Calculated properties

strontium lead hafnium oxide SrPbHf₂O₆ [Pmma, orthorhombic], Pmma ordering, 67% unlike pairs | HSE06+BSE | reflectance at 589 nm 16.76 % | refractive index at 589 nm 2.387
AlRuO3 [Pm-3m] | BEEF-vdW (remark: doubtful) | reflectance at 589 nm 53.75 % | refractive index at 589 nm 1.077 | extinction coefficient at 589 nm 2.236
magnesium tin oxide Mg₂SnO₃ [P2/m, monoclinic] | PBEsol | reflectance at 589 nm 24.40 % | refractive index at 589 nm 2.705 | extinction coefficient at 589 nm 0.765 | refractive index at 193 nm 1.699 | extinction coefficient at 193 nm 1.269
SbNiF₆ [R3̄, rhombohedral], P = 3 GPa | r2SCAN | reflectance at 589 nm 21.34 % | refractive index at 589 nm 2.085 | extinction coefficient at 589 nm 1.042 | refractive index at 193 nm 1.620 | extinction coefficient at 193 nm 0.537
Hf4InC2Bi [P-6m2] | r2SCAN+rVV10 | reflectance at 589 nm 48.53 % | refractive index at 589 nm 2.740 | extinction coefficient at 589 nm 2.703 | refractive index at 193 nm 1.702 | extinction coefficient at 193 nm 2.216
copper zinc cadmium oxide Cu₄ZnCdO₈ [F4̄3m, cubic] | PBEsol | reflectance at 589 nm 45.19 % | refractive index at 589 nm 2.511 | extinction coefficient at 589 nm 2.449 | refractive index at 193 nm 1.153 | extinction coefficient at 193 nm 0.445
Mo₃Al₂ intermetallic [P4/mbm, tetragonal] | SOGGA11 | reflectance at 589 nm 50.40 % | refractive index at 589 nm 4.162 | extinction coefficient at 589 nm 2.630 | refractive index at 193 nm 1.636 | extinction coefficient at 193 nm 1.600
silver gold sulfide AgAuS₂ [C2/m, monoclinic], +2.25% biaxial (010) strain at constant perpendicular cell length | rev-vdW-DF2 | reflectance at 589 nm 43.36 % | refractive index at 589 nm 2.677 | extinction coefficient at 589 nm 2.321 | refractive index at 193 nm 1.531 | extinction coefficient at 193 nm 1.845
Al₅NAs₂Sb₂ [Cm, monoclinic], P = 1 GPa | PBEsol | reflectance at 589 nm 32.97 % | refractive index at 589 nm 3.652 | extinction coefficient at 589 nm 0.391 | refractive index at 193 nm 1.160 | extinction coefficient at 193 nm 2.447
HgSiSe [P2₁/m, monoclinic] | r2SCAN | reflectance at 589 nm 62.79 % | refractive index at 193 nm 1.094 | extinction coefficient at 193 nm 1.575
graphite (carbon) [P6₃/mmc, hexagonal], under uniaxial strain of -0.75% in the [11̄00] direction | mTASK | reflectance at 589 nm 25.60 % | refractive index at 589 nm 2.383 | extinction coefficient at 589 nm 1.170 | refractive index at 193 nm 0.800 | extinction coefficient at 193 nm 1.046 [expt.: unstrained C (graphite, P63/mmc): refractive index = 2.5 (at 589 nm)]
Zr₂TiPd₂Ni₂As₄ [Pm, monoclinic], (001) in-plane biaxial strain of +1.5% | r2SCAN | reflectance at 589 nm 51.15 % | refractive index at 589 nm 3.466 | extinction coefficient at 589 nm 2.905 | refractive index at 193 nm 1.833 | extinction coefficient at 193 nm 2.027
GeV₅C₅Sn [Pmm2, orthorhombic] | PBEsol | reflectance at 589 nm 40.38 % | refractive index at 589 nm 3.151 | extinction coefficient at 589 nm 1.977 | refractive index at 193 nm 1.232 | extinction coefficient at 193 nm 2.157
Hf₃NbC₂Si₂ [P3m1, trigonal] | r2SCAN | reflectance at 589 nm 47.76 % | refractive index at 589 nm 3.376 | refractive index at 193 nm 2.079 | extinction coefficient at 193 nm 2.012
In₂Al₄PSb₅ [P3m1, trigonal], constrained to the In₂Ga₄PSb₅ lattice | PBEsol | reflectance at 589 nm 41.62 % | refractive index at 589 nm 4.556 | extinction coefficient at 589 nm 0.592 | refractive index at 193 nm 0.806 | extinction coefficient at 193 nm 2.231
niobium silicide Nb₇Si [I4/mmm, tetragonal] | TASK | reflectance at 589 nm 65.99 % | refractive index at 589 nm 2.614 | extinction coefficient at 589 nm 4.205 | refractive index at 193 nm 1.347 | extinction coefficient at 193 nm 2.988
silver copper gallium sulfide AgCu₂GaS₄ [Pmn2₁, orthorhombic], ε = -3% along [001], all other strain components zero | PBEsol | reflectance at 589 nm 4.060 % | refractive index at 589 nm 1.356 | extinction coefficient at 589 nm 0.321 | refractive index at 193 nm 2.195 | extinction coefficient at 193 nm 1.593
scandium gallium yttrium nitride ScGa₂YN₄ [Pmm2, orthorhombic] | HSE06+BSE | reflectance at 589 nm 20.72 % | refractive index at 589 nm 2.671
sodium indium fluoride Na₅InF₈ [R3̄m, rhombohedral], initial structure: R3̄m | HSE06 | reflectance at 589 nm 1.551 % | refractive index at 589 nm 1.285 | extinction coefficient at 589 nm 0.000 | refractive index at 193 nm 1.369 | extinction coefficient at 193 nm 0.000
calcium nickel arsenide CaNi₂As₂ [P4/nmm, tetragonal] | r2SCAN | reflectance at 589 nm 49.74 % | refractive index at 589 nm 1.718 | refractive index at 193 nm 2.064 | extinction coefficient at 193 nm 1.496
KNaZnCdBiSb [P3m1, trigonal] | PBEsol | reflectance at 589 nm 47.63 % | refractive index at 589 nm 4.471 | extinction coefficient at 589 nm 2.053 | refractive index at 193 nm 0.772 | extinction coefficient at 193 nm 1.751
Co₃GaAl₂ intermetallic [I4/mmm, tetragonal], I4/mmm ordering, 67% unlike pairs | r2SCAN | reflectance at 589 nm 49.03 % | refractive index at 589 nm 2.654 | extinction coefficient at 589 nm 2.735 | refractive index at 193 nm 2.869 | extinction coefficient at 193 nm 2.094
CaAuBi intermetallic [P6₃mc, hexagonal] | r2SCAN | reflectance at 589 nm 50.72 % | refractive index at 589 nm 4.417 | extinction coefficient at 589 nm 2.551 | refractive index at 193 nm 1.364 | extinction coefficient at 193 nm 1.998
InB₃NP₃ [Pm, monoclinic], P = 3 GPa | r2SCAN | reflectance at 589 nm 32.94 % | refractive index at 193 nm 1.628 | extinction coefficient at 193 nm 2.099
In2B3N3P2 [I-4m2] | PBEsol | reflectance at 589 nm 62.90 % | refractive index at 193 nm 1.365 | extinction coefficient at 193 nm 1.600
TaRhAu intermetallic [I4mm, tetragonal] | LDA | reflectance at 589 nm 51.09 % | refractive index at 589 nm 5.279 | extinction coefficient at 589 nm 1.935 | refractive index at 193 nm 1.617 | extinction coefficient at 193 nm 2.402
zirconium molybdenum nitride Zr₄MoN₄ [I4/m, tetragonal] | SOGGA | reflectance at 589 nm 54.52 % | refractive index at 589 nm 3.064 | extinction coefficient at 589 nm 3.230 | refractive index at 193 nm 2.318 | extinction coefficient at 193 nm 1.810
yttrium tungsten arsenide YWAs₃ [P2₁/m, monoclinic] | PBEsol | reflectance at 589 nm 38.76 % | refractive index at 589 nm 2.618 | extinction coefficient at 589 nm 2.003 | refractive index at 193 nm 1.526 | extinction coefficient at 193 nm 1.736
Lu3ScSb4 [Pm-3m] | r2SCAN+rVV10 | reflectance at 589 nm 40.98 % | refractive index at 589 nm 3.673 | refractive index at 193 nm 1.512 | extinction coefficient at 193 nm 2.050
strontium mercury germanide Sr₂HgGe [Pm3̄m, cubic] | revTPSS (remark: doubtful) | reflectance at 589 nm 54.21 % | refractive index at 589 nm 1.821 | extinction coefficient at 589 nm 2.820 | extinction coefficient at 193 nm 1.489
4H-Ge [P63/mmc], +1.5% shear strain between [11-20] and [1-100] | r2SCANh (remark: doubtful: the k-mesh, or the interpolation on it, may be too coarse) | reflectance at 589 nm 41.43 % | refractive index at 589 nm 4.574 [expt.: unstrained Ge (Fd-3m): refractive index = 4.2 (at 2100 nm)]
NbCo2Si [Fm-3m] | r2SCAN | reflectance at 589 nm 46.42 % | refractive index at 589 nm 5.127 | extinction coefficient at 589 nm 0.856 | refractive index at 193 nm 1.740 | extinction coefficient at 193 nm 2.365